Calculated properties

When a surface Al atom (bonded to 6 O; 1.6 Å below the adsorbate-free surface's top heavy atom) beside reacted H2S (split into SH (on Al) and H (on O)) on hydroxylated α-Al₂O₃(1-102) surface with 4.1 terminal and 4.1 bridging OH groups per nm² (areal coverage of 0.82 per square nanometer) is calculated with r2SCAN ΔSCF on r2SCAN+rVV10 geometries (remark: its lab check passed, but had no case like this; other products may be lower), the ΔBE(Al 2p3/2) vs. the substrate peak is 0.27 eV, the Al 2p3/2 BE shift from the substrate line (initial-state part only) is 0.03 eV and the core-hole screening contribution to the Al 2p3/2 BE shift relative to the substrate signal is 0.24 eV.

We ran r2SCAN ΔSCF on r2SCAN+rVV10 geometries on an Al atom (in C2H6Al; bonded to 2 C, and to 4 W of the surface) of the adsorbed product of the step AlHMe2 → AlMe2* + H* on bare W(110) (coverage 0.88 per nm²) (remark: not checked against measurements; the product may have lower forms) and found that its core-level Al 2p3/2 binding-energy shift (relative to Al bonded to H and 2 C in gaseous AlHMe2, after adding the adsorbate-free surface's work function) is -2.65 eV, its initial-state part of the Al 2p3/2 shift (relative to Al bonded to H and 2 C in gaseous AlHMe2, after adding the adsorbate-free surface's work function) is 0.75 eV and its final-state (screening) part of the Al 2p3/2 shift (relative to Al bonded to H and 2 C in gaseous AlHMe2, after adding the adsorbate-free surface's work function) is -3.40 eV.

We ran HSE06 ΔSCF on r2SCAN+rVV10 geometries on an Al atom (bonded to 2 C and Cl, and to O of the surface) of intact adsorbed [AlMe2Cl]2 on SiO₂(101) (α-cristobalite, single SiOH: 4.9 nm⁻²) (areal coverage of 0.61 per square nanometer) (remark: not checked against measurements; partly dissociated, with a bond stretched by over 18%) and found that its core-level Al 2p3/2 binding-energy shift (relative to Al bonded to 2 C and 2 Cl in gaseous [AlMe2Cl]2) is -0.60 eV.

When a surface Al atom (bonded to 6 Ni and 2 Al, and to O of the adsorbate; 0.2 Å above the adsorbate-free surface's top heavy atom) beside intact adsorbed WOCl4 on bare NiAl(110) (coverage 1.08 per nm²) is calculated with PBEsol ΔSCF on r2SCAN+rVV10 geometries (remark: its lab check passed, but had no case like this; partly dissociated, with a bond stretched by over 18%), the ΔBE(Al 2p3/2) vs. the substrate peak is 0.43 eV.

When an Al atom (in C2H6Al; bonded to 2 C, and to 3 Co of the surface) of the adsorbed product of the step AlHMe2 → AlMe2* + H* on bare Co(0001) (coverage 1.19 per nm²) is calculated with r2SCAN ΔSCF on r2SCAN+rVV10 geometries (remark: not checked against measurements; the product may have lower forms), the core-level Al 2p3/2 binding-energy shift (relative to Al bonded to H and 2 C in gaseous AlHMe2, after adding the adsorbate-free surface's work function) is -2.47 eV, the initial-state part of the Al 2p3/2 shift (relative to Al bonded to H and 2 C in gaseous AlHMe2, after adding the adsorbate-free surface's work function) is 0.87 eV and the final-state (screening) part of the Al 2p3/2 shift (relative to Al bonded to H and 2 C in gaseous AlHMe2, after adding the adsorbate-free surface's work function) is -3.34 eV.

We ran r2SCAN ΔSCF on r2SCAN+rVV10 geometries on an Al atom (bonded to C and 2 Cl, and to 3 Ru of the surface) of intact adsorbed AlMeCl2 on pristine Ru(0001) (areal coverage of 0.99 per square nanometer) (remark: not checked against measurements; at best metastable, as a reacted form is lower) and found that its core-level Al 2p3/2 binding-energy shift (relative to Al bonded to C and 2 Cl in gaseous AlMeCl2, after adding the adsorbate-free surface's work function) is -3.43 eV, its initial-state part of the Al 2p3/2 shift (relative to Al bonded to C and 2 Cl in gaseous AlMeCl2, after adding the adsorbate-free surface's work function) is -0.49 eV and its final-state (screening) part of the Al 2p3/2 shift (relative to Al bonded to C and 2 Cl in gaseous AlMeCl2, after adding the adsorbate-free surface's work function) is -2.94 eV.

We ran HSE06 ΔSCF on r2SCAN+rVV10 geometries on a surface Al atom (bonded to F and 3 N; 1.7 Å below the adsorbate-free surface's top heavy atom; one of 2 alike) beside intact adsorbed WF6 on AlN(0001), with three F for every four top Al atoms (coverage 1.00 per nm²) (remark: its lab check passed, but had no case like this; the slab has an unscreened polarization field; the slab's own field lowers the top's lines by roughly 0.55 eV against the substrate's; a bond of the surface opens) and found that its ΔBE(Al 2p3/2) vs. the substrate peak is -0.33 eV.

When an Al atom (in AlCl2; bonded to 2 Cl, and to 2 Al of the surface) of the adsorbed product of the step AlCl3 → AlCl2* + Cl* on pristine Al(111) (areal coverage of 0.91 per square nanometer) is calculated with RPBE ΔSCF on r2SCAN+rVV10 geometries (remark: not checked against measurements; the product may have lower forms), the Al 2p3/2 BE shift from Al with 3 bonded Cl neighbors in AlCl₃ vapor (WF of the adsorbate-free surface added) is -5.02 eV.

When an Al atom (in C2H5Al; bonded to C, and to 3 O of the surface) of the adsorbed product of the step O-H* + O-AlEt2* → (O)2AlEt* + C2H6 (earlier: AlEt3 monomer binds at O-H and loses Et as C2H6) on amorphous Ta2O5 with 4.7 OH per nm² (coverage 0.79 per nm²) is calculated with HSE06 ΔSCF on r2SCAN+rVV10 geometries (remark: not checked against measurements; one small patch, and a learned potential made the glass; the surface is metastable, as it has a lower form; the product may have lower forms), the ΔBE(Al 2p3/2) relative to Al bound to 3 C in TEAl vapor is -0.49 eV.

When an Al atom (bonded to O and 2 C, and to O of the surface) of intact adsorbed AlMe2(OiPr) on bare, unpassivated (001) surface of the monoclinic polymorph of HfO₂ (areal coverage of 0.95 per square nanometer) is calculated with HSE06 ΔSCF on r2SCAN+rVV10 geometries (remark: not checked against measurements; the surface is metastable, as it has a lower form; at best metastable, as a reacted form is lower; a bond of the surface opens), the Al 2p3/2 XPS chemical shift with respect to Al bound to O and 2 C in gas-phase dimethylaluminium isopropoxide is -1.04 eV.

We ran RPBE ΔSCF on r2SCAN+rVV10 geometries on an Al atom (in C2H5Al; bonded to 2 C, and to 2 Ta of the surface) of reacted AlMe3 (split into C2H5Al (on Ta), H (on Ta) and CH3 (on Ta)) on bare Ta(110) (coverage 0.81 per nm²) (remark: not checked against measurements; other products may be lower) and found that its core-level Al 2p3/2 binding-energy shift (relative to Al bonded to 3 C in gaseous AlMe3, after adding the adsorbate-free surface's work function) is -2.23 eV.

We ran r2SCAN ΔSCF on r2SCAN+rVV10 geometries on an Al atom (in C4H10AlO; bonded to O and C, and to 3 Cu of the surface) of the adsorbed product of the step AlMe2(OiPr) → AlMe(OiPr)* + Me* on pristine Cu(111) (areal coverage of 1.14 per square nanometer) (remark: not checked against measurements; the product may have lower forms) and found that its core-level Al 2p3/2 binding-energy shift (relative to Al bonded to O and 2 C in gaseous AlMe2(OiPr), after adding the adsorbate-free surface's work function) is -1.75 eV, its initial-state part of the Al 2p3/2 shift (relative to Al bonded to O and 2 C in gaseous AlMe2(OiPr), after adding the adsorbate-free surface's work function) is 1.38 eV and its final-state (screening) part of the Al 2p3/2 shift (relative to Al bonded to O and 2 C in gaseous AlMe2(OiPr), after adding the adsorbate-free surface's work function) is -3.13 eV.